DFT results

When CsKAgF5 (space group Pmmm) is calculated with r2SCAN meta-GGA (remark: doubtful: the cell and its end members may not have kept one structure), the mixing energy relative to Cs2AgF5 and K2AgF5 in the P4/mmm structure is 1.145 meV per atom.